{"formula": "a free-standing (111) film of 3 cation layers cut from monoclinic (P21/c) HfO2", "case": "with 4 × (O replaced by 2 F) on each face per 49 Å² cell", "xc": "r2SCAN+rVV10", "remark": "not checked against measurements", "average nearest-neighbour bond length in cation plane 1 counted inwards from the surface (mean of upper and lower faces) [Å]": 2.081, "average nearest-neighbour bond length in cation plane 2 counted inwards from the surface (mean of upper and lower faces) [Å]": 2.129}
{"formula": "freestanding (1̄01)-oriented monoclinic ZrO₂ (P21/c) thin film with a thickness of 8 cation layers", "case": "with 3 × (O replaced by NH) on each face per 35 Å² cell", "xc": "r2SCAN+rVV10", "remark": "not checked against measurements", "average nearest-neighbour bond length in cation plane 1 counted inwards from the surface (mean of upper and lower faces) [Å]": 2.143, "average nearest-neighbour bond length in cation plane 2 counted inwards from the surface (mean of upper and lower faces) [Å]": 2.163, "average nearest-neighbour bond length in cation plane 3 counted inwards from the surface (mean of upper and lower faces) [Å]": 2.160, "average nearest-neighbour bond length in cation plane 4 counted inwards from the surface (mean of upper and lower faces) [Å]": 2.144}
{"formula": "isolated slab with 6 metal-atom layers built from bulk ferroelectric Pca21 Hf₀.₅Zr₀.₅O₂ in the (001) orientation", "case": "polar axis c, Hf and Zr in alternate planes, with 1 H2O taken up on each face per 26 Å² cell, faces named by its polarization as cut", "xc": "r2SCAN+rVV10", "remark": "not checked against measurements; the film left that phase as it relaxed, and what it became depends on the search", "layer-averaged bond length for cation layer 1 (layer 1 at the positive polar face) [Å]": 2.111, "layer-averaged bond length for cation layer 2 (layer 1 at the positive polar face) [Å]": 2.126, "layer-averaged bond length for cation layer 3 (layer 1 at the positive polar face) [Å]": 2.132, "layer-averaged bond length for cation layer 4 (layer 1 at the positive polar face) [Å]": 2.123, "layer-averaged bond length for cation layer 5 (layer 1 at the positive polar face) [Å]": 2.131, "layer-averaged bond length for cation layer 6 (layer 1 at the positive polar face) [Å]": 2.087}